When HfZrTiN3 [P3m1] is calculated with PET-MAD-S 1.6 (machine-learned potential), the formation energy is -1.94 eV per atom.